Computed values

## hexagonal HfPtAl in #189, Ag on the Pt site (next to 3 Al and 6 Hf), site fraction 1/9
DFT-PBEsol results
substitution energy: 2.39 eV

## half-Heusler TiPtGe in F-43m, Zr substituting for Pt, 1 in 8
DFT (LDA) results
remark: doubtful: the moment doesn't fit the electron count, so bands are partly filled on this k-mesh
net spin moment of the cell: 2.263 μB
largest spin moment on one atom: 0.357 μB

## triclinic W3AlO8 in #2, S on the O site (site 2 of 8), site fraction 1/32
DFT-HSE06 results
remark: doubtful: the cell isn't fully relaxed
substitution energy: 4.52 eV

## monoclinic Be2Zn5Hg3Te10 in #6
WC results
remark: doubtful: it includes the strain energy of another functional's geometry
formation energy: -0.26 eV per atom

## trigonal ordered Ga0.75Al0.25As in #156, Bi on the As site (site 1 of 4), site fraction 1/16
DFT-PBEsol results
substitution energy: 1.13 eV

## Ti4MoC4N in R-3m, neutral H interstitial, 40-atom cell
DFT-PBEsol results
density of states within about 0.4 eV of the Fermi level: 0.292 states/eV per atom

## LaSeF in P63/mmc, (11-20) surface, 4.2 Å film
DFT-HSE06 results
electron affinity: 3.71 eV

## monoclinic Al2Si2O7 in #14, neutral Al-site vacancy, 44 atoms per supercell
DFT-r2SCAN results
net spin moment of the cell: 3 μB
largest spin moment on one atom: 0.663 μB

## cubic ZrNi4In in #216, Cd on the In site, site fraction 1/4
rev-vdW-DF2 results
density of states within about 0.4 eV of the Fermi level: 0.811 states/eV per atom

## trigonal SrInAlGe2 in #156, (11-20) face, thickness t = 4.4 Å
DFT-r2SCAN results
electron affinity: 3.53 eV

## monoclinic Ca2RuAg3O6 in #12, Hg on the Ag site (3-fold site), site fraction 1/9
r²SCAN0 results
remark: not the ground state; doubtful: the k-mesh, or the interpolation on it, may be too coarse
computed widest gap near the Fermi level: 1.192 eV
computed gap between filled and empty levels: 0.203 eV

## Ti6CN in P-31c, neutral N vacancy, 48-atom cell, from the pure elements
r²SCAN+rVV10 results
remark: doubtful: it includes the strain energy of another functional's geometry
formation energy: 4.70 eV